With LC-ωPBE-D3(BJ)/SMD//B3LYP-D4, we obtain for the aqueous-phase peracetic acid oxidation of the Ge-Si bond in a Ge(GeH$_{3}$)(SiH$_{3}$)(OH)-SiH$_{3}$ cluster representing SiGe (explicit solvation by 3 extra waters, 1 molar etchant, oxidation in more than one elementary step) (remark: this method missed its lab check; the change with temperature is unreliable; ωB97M-V's barriers for Ge and SiGe are far above those from measured etch rates) a log10(k$_{Eyring}$/s⁻¹) per bond at 80 °C with 1 mol/L etchant of -1.9. With r²SCAN+rVV10//rev-vdW-DF2, we obtain for the reaction MoOCl4* + B* → MoOCl3* + BCl* on Mo(110) (remark: the same calculation in rev-vdW-DF2 missed its lab check; the barrier may be far too high, as the path may not begin at the reactant's lowest pose) an activation energy relative to the separately adsorbed reactants of 0.92 eV. With LDA on rescaled PBEsol geometries, we obtain for the [011]-oriented step edge on the aluminum-terminated (100) face of NiAl in Pm$\bar{3}$m, no. 221 (unreconstructed, one layer high, from the vicinal (6 -1 1) surface with terraces 12.2 Å wide, second lowest-energy edge termination in PBEsol at midway chemical potentials, whose least coordinated atom is Al with 6 neighbours, stoichiometric) (remark: such dipoles came out smaller than the few measured ones) a dipole moment per step-edge period μ$_{step}$ (positive for a work function decrease) of 0.070 D. With r²SCAN on HSE06 geometries, we obtain for a pair made of N substituting for O and Mg substituting for Si in quartz (SiO$_{2}$) in P3$_{2}$21, no. 154 (charge -1, spin 1, about C1 symmetry, nucleus: Mg with 3 O at 1.84 to 1.86 Å and 1 N at 2.12 Å, part of the defect, 2.12 Å from the atom with the most spin) a ²⁵Mg quadrupolar coupling constant C$_{Q}$ of 21.7 MHz and a site spin magnetisation (Voronoi-cell integration) of -0.001 electrons. With r²SCAN+rVV10, we obtain for SiMe3(OH) adsorbed on bare Ir(111) (non-dissociative adsorption, θ = 0.98 nm⁻²) (remark: this method missed its lab check) an adsorption energy E$_{ads}$ (negative = exothermic) of -1.01 eV. Calculations on an O atom (neighbours Ga at 1.86 Å (which has 4 O), Zn at 1.97 Å (3 O), In at 2.06 Å (5 O); 2.23 Å from the defect) at an O vacancy (charge 0; the missing O was bonded to 2 Ga and 1 Zn; nearest metals In at 2.1 Å, Zn at 2.1 Å, Ga at 2.2 Å, Ga at 2.9 Å and In at 3.2 Å) in amorphous InGaZnO$_{4}$ (a-InGaZnO$_{4}$) with HSE06 ΔSCF on r²SCAN geometries (remark: not checked against measurements; a learned potential made the glass) yield a core-electron binding energy shift ΔCEBE of O 1s from the O mean in the defect-free film of 0.12 eV. With LAK on r²SCAN geometries, we obtain for an O atom (bonded to 3 In; 3.22 Å from the defect) at interstitial H (charge -1; as a hydroxyl; nearest metals In at 2.4 Å, In at 2.5 Å, In at 2.6 Å, Ga at 2.9 Å and In at 2.9 Å) in amorphous In-Ga oxide (In:Ga = 3:1) (remark: such values missed their lab check; a learned potential made the glass; it may ionize in a larger cell; metals trap two of the electrons, and in HSE06 such forms are almost never as stable as charge +1) a ¹⁷O quadrupole coupling constant (C_Q) of 4.67 MHz. Calculations on the removal of one surface atom as AlBr(g) on initially bare Al(110), after adsorbing 1.1 Br per nm² (0.90 nm² cell) with RPBE//r²SCAN+rVV10 (remark: not checked against measurements; an upper bound) yield a ΔE$_{removal}$ at the most favorable site found, with any ligands drawn from the surface of 1.76 eV. With DFT (r2SCAN), we obtain for La substituting for Zr in monoclinic ZrO$_{2}$ in P2$_{1}$/c, no. 14 (most favourable atomic arrangement for each defect charge) (remark: not checked against measurements) a relaxation volume for q = -1, E$_{F}$ at the VBM of 13.9 Å^3, a relaxation volume in charge state -1 with the Fermi level at the conduction band minimum of 13.8 Å^3, a dΔE_f/dε for (001) in-plane biaxial strain (positive in tension), q = -1, ε$_{F}$ = 0 at the VBM of -263 meV/% and a ∂E$_{form}$/∂ε for [100] uniaxial loading with free lateral relaxation, tensile strain positive, charge -1, Fermi energy at the VBM of -102 meV/%. With harmonic transition-state theory on r²SCAN+rVV10//rev-vdW-DF2, we obtain for SiF2I2* dissociation to SiFI2* + F* on the CoSi(100) surface exposing both Co and Si (remark: the same calculation in rev-vdW-DF2 missed its lab check on barriers; only an estimate, as no saddle converged; the slab's lower magnetic state isn't used) a log10(k$_{1}$/s⁻¹), forward step, T = 200 °C of 3.6, a log10(k$_{1}$/s⁻¹), forward step, T = 300 °C of 5.3, a log10(k$_{1}$/s⁻¹), forward step, T = 400 °C of 6.4, a log10 of the backward rate constant in site⁻¹ s⁻¹ at 300 °C and unit coverages of -4.5 and a log10 of the reaction probability per gas-surface collision at 300 °C of -0.3. With r²SCAN+rVV10//rev-vdW-DF2, we obtain for the reaction CH2N* → HCN* + H* on Si-terminated C49-TiSi2(021) (axes a < c < b) (remark: not checked against measurements) a ΔE of reaction with adsorbates at infinite separation of 0.20 eV. With ωB97M-V//ωB97X-D3(BJ), we obtain for gaseous GeF4(py) (name: tetrafluoro(pyridine)germanium) a ΔE for relaxation of the cation from the neutral geometry to a weakly bound fragment complex of -0.94 eV and an energy change on structural relaxation of the anion after vertical electron attachment of -0.65 eV. With ωB97X-D3(BJ), we obtain for gaseous Ti(NH2)(NMe2)2⁻ (triplet, anion of: amidobis(dimethylamido)titanium) (remark: a ground state's spin is unsure; the ion is at best metastable) a zero-point energy E$_{ZP}$ of 5.004 eV. Calculations on polar orthorhombic (Pca21) ZrO2 with La on 3.12% of the cation sites and F on 1.56% of the anion sites (stress-free, one quasi-random Zr31LaO63F cell, uniform polarization reversal with oxygen crossing the cation planes, through Pbcm) with r²SCAN+rVV10 (remark: not checked against measurements) yield a polarization switching barrier of 126.0 meV per formula unit, a ΔE(reversed − initial), same dopant site occupancy of -0.1 meV per formula unit and a P$_{s}$ along c (ΔP/2) of 65.8 μC/cm2. Calculations on CHCHCHCC* dissociation to C$_{2}$H$_{2}$* + CHCC* on NbSi$_{2}$(10$\bar{1}$2)-Si with harmonic transition-state theory on RPBE//rev-vdW-DF2 (remark: the barrier may be far too high, as the path may not begin at the reactant's lowest pose) yield a log10(k$_{1}$/s⁻¹), forward step, T = 200 °C of -3.1, a log10(k$_{1}$/s⁻¹), forward step, T = 300 °C of -0.2 and a log10(k$_{1}$/s⁻¹), forward step, T = 400 °C of 1.9. With r²SCAN+rVV10, we obtain for an m-HfO$_{2}$ (100) slab in vacuum (P21/c, 6 cation layers) (27 Å² surface cell, 1 O swapped for NH on each of the top and bottom faces) (remark: not checked against measurements) an out-of-plane distance between metal-ion layers 1 and 2, numbered from each free surface and averaged over the two of 2.118 Å, an out-of-plane distance between metal-ion layers 2 and 3, numbered from each free surface and averaged over the two of 2.771 Å and an out-of-plane distance between metal-ion layers 3 and 4, numbered from each free surface and averaged over the two of 2.234 Å.